DFT results

Within TASK, a regular Hf atom (as a self-trapping site) near the interface of HfO2/SiO2 on Si0.75Ge0.25(001) strained to Si (a-HfO2 region, 2.8 Å from interface 3 (second interface of SiO2 with HfO2), 5-fold coordinated to O) (remark: one site in one model; shallow levels aren't counted) is found to have a stable charge across the gap of Si0.75Ge0.25 of 0.00 e.
O_i near the SiO2/Si0.75Ge0.25(001) interface, Si0.75Ge0.25 coherently strained to Si (1.2 Å into the Si0.75Ge0.25 from interface 2, bonded to 2 Si at charge 0) was studied in HSE06 (remark: one site in one model; shallow levels aren't counted), where its stable charge across the gap of Si0.75Ge0.25 equals 0.00 e.